Computed values

According to optB88-vdW, Y2ScGaAl2N6 [C2] (remark: doubtful: it includes the strain energy of another functional's geometry) has a ΔH_mix relative to YScAlN3 (Imm2) and YGaAlN3 (Imm2) of 7.218 meV/atom.